Computed values

HSEsol predicts that Ge₅Si (space group P3m1, No. 156) has a calculated band-gap energy of 0.92 eV. PBEsol predicts that BeRbCl₃ (space group Cmc2₁, No. 36) has a calculated band-gap energy of 5.29 eV. HSE06 gives HgCu₂SiSeTe₃ (space group Cm, No. 8) a calculated band-gap energy of 0.79 eV. HSE06 predicts that Hg₃K₆O (space group C2/m, No. 12) (at 3 GPa) (remark: doubtful: it relaxed to a cell whose proportions differ from the given one's by over 8%) has a calculated band-gap energy of 0.00 eV. rMS-RPBEl gives CaSb₂SnO₆ (space group R3, No. 146) (+2.25% shear strain between [1-100] and [0001]) (remark: doubtful) a calculated band-gap energy of 3.26 eV. HSE06 predicts that Ta6NiPt3 (space group Amm2) (+1.5% biaxial strain in the (100) plane, other dimensions held) has a calculated band-gap energy of 0.00 eV. HSE06 predicts that Rb2NaAuO (space group P4/mmm) (on the lattice of K2NaAuO) has a calculated band-gap energy of 1.44 eV. HSE06 gives AlPt₆Ge (space group I4̄2m, No. 121) a calculated band-gap energy of 0.00 eV. optB86b-vdW predicts that Al₂Ga₂As₃Sb (space group C2, No. 5) (-1% biaxial strain in the (001) plane) has a calculated band-gap energy of 0.74 eV. PBEsol gives InPO4 (space group Cmmm) (+5.4% shear strain between [010] and [100]) a calculated band-gap energy of 1.25 eV. Experimentally, unstrained InPO4 (orthorhombic, Cmcm) has a band gap of 4.5 eV. DSH gives Ca4AsP11 (space group P1) (+1% biaxial strain in the (100) plane) a calculated band-gap energy of 1.93 eV. PBEsol+D3(BJ) predicts that MgZn4S3Se2 (space group R3m) (+3.6% uniaxial strain along [1-100]) has a calculated band-gap energy of 1.57 eV.